At the r2SCAN+rVV10 level, the band of the O-H stretch of OH bonded to Si (one mode per cell) at the reacting site before the step Ta-O-H* + HfCl4 → Ta-O-HfCl3* + HCl (earlier: TaCl5 binds at O-H and loses Cl as HCl, then H2O replaces the grafted group's Cl with OH, releasing HCl (four times)) on α-cristobalite SiO2(101) surface with 4.9 single silanol groups per nm² (1.6 nm² surface cell) (remark: not checked against measurements) shows an IR band intensity per simulation cell (electric field along the surface normal) of 4.5 km/mol. According to DFT-PBEsol, the band of the bend of SiH bonded to four Mo (the lower in wavenumber of 2 such; one mode per cell) at the reacting site after the step SiH3* → SiH2* + H* (earlier: SiH4 dissociates at its bond to H) on bare molybdenum (110) substrate (1.1 nm² surface cell) (remark: not checked against measurements; the product may have lower forms) has an IR band intensity per simulation cell (electric field along the surface normal) of 0.0 km/mol.